{"formula": "rhombohedral yttrium carbodiimide", "sg": "R-3c, #167", "xc": "r²SCAN", "energy separation to the next conduction band at the CBM [eV]": 0.25, "minimum energy spacing between the highest and second-highest valence bands near the band edge [eV]": 0.00, "mh* along the lightest direction [m₀]": 2.04, "effective hole mass mh* along the direction of largest mass [m₀]": 3.72, "splitting between the spin-up and spin-down valence band maxima [eV]": 0.00, "energy separation to the next band at the valence band maximum [eV]": 0.06}
{"formula": "defect chalcopyrite zinc indium telluride", "xc": "r2SCAN+rVV10", "energy separation to the next conduction band at the CBM [eV]": 0.40, "minimum energy spacing between the highest and second-highest valence bands near the band edge [eV]": 0.00, "mh* along the lightest direction [m₀]": 0.48, "effective hole mass mh* along the direction of largest mass [m₀]": 0.57, "splitting between the spin-up and spin-down valence band maxima [eV]": 0.00, "energy separation to the next band at the valence band maximum [eV]": 0.00}
{"formula": "CaHfS3", "sg": "Pnma", "xc": "r²SCAN", "energy separation to the next conduction band at the CBM [eV]": 0.08, "minimum energy spacing between the highest and second-highest valence bands near the band edge [eV]": 0.05, "mh* along the lightest direction [m₀]": 0.26, "effective hole mass mh* along the direction of largest mass [m₀]": 1.24, "splitting between the spin-up and spin-down valence band maxima [eV]": 0.00, "energy separation to the next band at the valence band maximum [eV]": 0.12}
{"formula": "CaZrN2", "sg": "R-3m", "xc": "r²SCAN", "energy separation to the next conduction band at the CBM [eV]": 4.58, "minimum energy spacing between the highest and second-highest valence bands near the band edge [eV]": 0.00, "mh* along the lightest direction [m₀]": 0.43, "effective hole mass mh* along the direction of largest mass [m₀]": 0.97, "splitting between the spin-up and spin-down valence band maxima [eV]": 0.00, "energy separation to the next band at the valence band maximum [eV]": 0.00}
{"formula": "CsIn3O5", "sg": "Pnma", "xc": "r²SCAN", "energy separation to the next conduction band at the CBM [eV]": 1.17, "minimum energy spacing between the highest and second-highest valence bands near the band edge [eV]": 0.00, "mh* along the lightest direction [m₀]": 7.18, "effective hole mass mh* along the direction of largest mass [m₀]": 15.89, "splitting between the spin-up and spin-down valence band maxima [eV]": 0.00, "energy separation to the next band at the valence band maximum [eV]": 0.04}
{"formula": "orthorhombic Sc2SrTe4", "sg": "Pnma, #62", "xc": "r2SCAN+rVV10", "energy separation to the next conduction band at the CBM [eV]": 0.38, "minimum energy spacing between the highest and second-highest valence bands near the band edge [eV]": 0.11, "mh* along the lightest direction [m₀]": 0.22, "effective hole mass mh* along the direction of largest mass [m₀]": 1.47, "splitting between the spin-up and spin-down valence band maxima [eV]": 0.00, "energy separation to the next band at the valence band maximum [eV]": 0.19}
{"formula": "trigonal Sn2Bi2Te5", "sg": "P-3m1, #164", "xc": "r2SCAN+rVV10", "energy separation to the next conduction band at the CBM [eV]": 0.19, "minimum energy spacing between the highest and second-highest valence bands near the band edge [eV]": 0.29, "mh* along the lightest direction [m₀]": 0.24, "effective hole mass mh* along the direction of largest mass [m₀]": 0.71, "splitting between the spin-up and spin-down valence band maxima [eV]": 0.00, "energy separation to the next band at the valence band maximum [eV]": 0.53}
{"formula": "monoclinic BeCa2N2", "sg": "P21/c, #14", "xc": "r²SCAN", "energy separation to the next conduction band at the CBM [eV]": 0.23, "minimum energy spacing between the highest and second-highest valence bands near the band edge [eV]": 0.12, "mh* along the lightest direction [m₀]": 0.99, "effective hole mass mh* along the direction of largest mass [m₀]": 1.80, "splitting between the spin-up and spin-down valence band maxima [eV]": 0.00, "energy separation to the next band at the valence band maximum [eV]": 0.18}
{"formula": "ZnTe", "sg": "F-43m", "xc": "r²SCAN", "energy separation to the next conduction band at the CBM [eV]": 3.04, "minimum energy spacing between the highest and second-highest valence bands near the band edge [eV]": 0.00, "mh* along the lightest direction [m₀]": 0.51, "effective hole mass mh* along the direction of largest mass [m₀]": 0.51, "splitting between the spin-up and spin-down valence band maxima [eV]": 0.00, "energy separation to the next band at the valence band maximum [eV]": 0.00, "expt.": "hole mass = 0.65 m_e (298 K)"}
{"formula": "Aurivillius-phase barium bismuth niobate", "xc": "a calculation of effective masses (r2SCAN on HSE06's structure, without spin-orbit coupling)", "energy separation to the next conduction band at the CBM [eV]": 0.05, "minimum energy spacing between the highest and second-highest valence bands near the band edge [eV]": 0.00, "mh* along the lightest direction [m₀]": 1.75, "splitting between the spin-up and spin-down valence band maxima [eV]": 0.00, "energy separation to the next band at the valence band maximum [eV]": 0.01}
{"formula": "zinc-blende beryllium selenide", "xc": "r2SCAN+rVV10", "energy separation to the next conduction band at the CBM [eV]": 1.59, "minimum energy spacing between the highest and second-highest valence bands near the band edge [eV]": 0.00, "mh* along the lightest direction [m₀]": 0.55, "effective hole mass mh* along the direction of largest mass [m₀]": 0.55, "splitting between the spin-up and spin-down valence band maxima [eV]": 0.00, "energy separation to the next band at the valence band maximum [eV]": 0.00}
{"formula": "cubic Al5Sc3O12", "sg": "Ia-3d, #230", "xc": "r²SCAN", "energy separation to the next conduction band at the CBM [eV]": 0.20, "minimum energy spacing between the highest and second-highest valence bands near the band edge [eV]": 0.00, "mh* along the lightest direction [m₀]": 4.11, "effective hole mass mh* along the direction of largest mass [m₀]": 4.11, "splitting between the spin-up and spin-down valence band maxima [eV]": 0.00, "energy separation to the next band at the valence band maximum [eV]": 0.00}
{"formula": "hexagonal Mg5As3O12F", "sg": "P63/m, #176", "xc": "r²SCAN", "energy separation to the next conduction band at the CBM [eV]": 2.10, "minimum energy spacing between the highest and second-highest valence bands near the band edge [eV]": 0.00, "mh* along the lightest direction [m₀]": 3.80, "effective hole mass mh* along the direction of largest mass [m₀]": 15.31, "splitting between the spin-up and spin-down valence band maxima [eV]": 0.00, "energy separation to the next band at the valence band maximum [eV]": 0.00}
{"formula": "monoclinic ordered LiSn0.5Ge0.5S2", "sg": "Cm, #8", "xc": "r²SCAN", "energy separation to the next conduction band at the CBM [eV]": 1.47, "minimum energy spacing between the highest and second-highest valence bands near the band edge [eV]": 0.68, "mh* along the lightest direction [m₀]": 0.31, "effective hole mass mh* along the direction of largest mass [m₀]": 5.69, "splitting between the spin-up and spin-down valence band maxima [eV]": 0.00, "energy separation to the next band at the valence band maximum [eV]": 0.92}
{"formula": "orthorhombic barium indate", "xc": "r²SCAN", "energy separation to the next conduction band at the CBM [eV]": 2.52, "minimum energy spacing between the highest and second-highest valence bands near the band edge [eV]": 0.50, "mh* along the lightest direction [m₀]": 0.43, "splitting between the spin-up and spin-down valence band maxima [eV]": 0.00, "energy separation to the next band at the valence band maximum [eV]": 0.57}
{"formula": "monoclinic SrGe2O5", "sg": "C2/c, #15", "xc": "r²SCAN", "energy separation to the next conduction band at the CBM [eV]": 0.96, "minimum energy spacing between the highest and second-highest valence bands near the band edge [eV]": 0.00, "mh* along the lightest direction [m₀]": 3.17, "splitting between the spin-up and spin-down valence band maxima [eV]": 0.00, "energy separation to the next band at the valence band maximum [eV]": 0.03}
{"formula": "LuAlO3", "sg": "Pnma", "xc": "r²SCAN", "energy separation to the next conduction band at the CBM [eV]": 0.47, "minimum energy spacing between the highest and second-highest valence bands near the band edge [eV]": 0.00, "mh* along the lightest direction [m₀]": 2.62, "effective hole mass mh* along the direction of largest mass [m₀]": 4.80, "splitting between the spin-up and spin-down valence band maxima [eV]": 0.00, "energy separation to the next band at the valence band maximum [eV]": 0.04}
{"formula": "rhombohedral AlLu3O6", "sg": "R-3, #148", "xc": "r²SCAN", "energy separation to the next conduction band at the CBM [eV]": 0.57, "minimum energy spacing between the highest and second-highest valence bands near the band edge [eV]": 0.03, "mh* along the lightest direction [m₀]": 2.44, "effective hole mass mh* along the direction of largest mass [m₀]": 3.37, "splitting between the spin-up and spin-down valence band maxima [eV]": 0.00, "energy separation to the next band at the valence band maximum [eV]": 0.30}
{"formula": "trigonal HgAs2O6", "sg": "P-31m, #162", "xc": "r²SCAN", "energy separation to the next conduction band at the CBM [eV]": 4.07, "minimum energy spacing between the highest and second-highest valence bands near the band edge [eV]": 0.00, "mh* along the lightest direction [m₀]": 0.74, "effective hole mass mh* along the direction of largest mass [m₀]": 1.33, "splitting between the spin-up and spin-down valence band maxima [eV]": 0.00, "energy separation to the next band at the valence band maximum [eV]": 0.04}
{"formula": "beta-hafnium molybdate", "xc": "r2SCAN+rVV10", "energy separation to the next conduction band at the CBM [eV]": 0.26, "minimum energy spacing between the highest and second-highest valence bands near the band edge [eV]": 0.00, "mh* along the lightest direction [m₀]": 2.23, "effective hole mass mh* along the direction of largest mass [m₀]": 7.53, "splitting between the spin-up and spin-down valence band maxima [eV]": 0.00, "energy separation to the next band at the valence band maximum [eV]": 0.08}
{"formula": "orthorhombic Cs7O2I3", "sg": "Cmmm, #65", "xc": "r2SCAN+rVV10", "energy separation to the next conduction band at the CBM [eV]": 0.15, "minimum energy spacing between the highest and second-highest valence bands near the band edge [eV]": 0.01, "mh* along the lightest direction [m₀]": 0.41, "splitting between the spin-up and spin-down valence band maxima [eV]": 0.00, "energy separation to the next band at the valence band maximum [eV]": 0.02}
{"formula": "InAlO3", "sg": "P63/mmc", "xc": "r2SCAN+rVV10", "energy separation to the next conduction band at the CBM [eV]": 1.78, "minimum energy spacing between the highest and second-highest valence bands near the band edge [eV]": 0.12, "mh* along the lightest direction [m₀]": 1.19, "effective hole mass mh* along the direction of largest mass [m₀]": 3.06, "splitting between the spin-up and spin-down valence band maxima [eV]": 0.00, "energy separation to the next band at the valence band maximum [eV]": 0.53}
{"formula": "monoclinic cadmium metagermanate", "sg": "C2/c, #15", "xc": "r2SCAN+rVV10", "energy separation to the next conduction band at the CBM [eV]": 3.40, "minimum energy spacing between the highest and second-highest valence bands near the band edge [eV]": 0.00, "mh* along the lightest direction [m₀]": 2.03, "effective hole mass mh* along the direction of largest mass [m₀]": 4.60, "splitting between the spin-up and spin-down valence band maxima [eV]": 0.00, "energy separation to the next band at the valence band maximum [eV]": 0.26}
{"formula": "α-Bi2O2(SeO3)", "sg": "Aem2", "xc": "r²SCAN", "energy separation to the next conduction band at the CBM [eV]": 0.36, "minimum energy spacing between the highest and second-highest valence bands near the band edge [eV]": 0.10, "mh* along the lightest direction [m₀]": 2.10, "effective hole mass mh* along the direction of largest mass [m₀]": 5.05, "splitting between the spin-up and spin-down valence band maxima [eV]": 0.00, "energy separation to the next band at the valence band maximum [eV]": 0.24}